Computed values

CN|Si4|CH3 at −2.5% strain with 12×10¹² electrons per cm² by VASP (PBE, rigid bands) -> Stark contribution to the band-gap shift -37 meV, V_gate -2.34 V, capacitance-equivalent thickness (CET) 1.81 nm
Si₄ slab terminated by Cl on the first face and NC on the opposite face, with +1% strain and 24.5×10¹² holes/cm² by Quantum ESPRESSO (PBE, charged gate) -> Stark contribution to the band-gap shift -27 meV
H|Si2Ge1|CH3 at +1% strain with 5×10¹² holes per cm² by VASP (PBE, rigid bands) -> Stark contribution to the band-gap shift -99 meV
CH3|Ge2|Br at +0.45% strain with 6×10¹² holes per cm² by r²SCAN -> Stark contribution to the band-gap shift -34 meV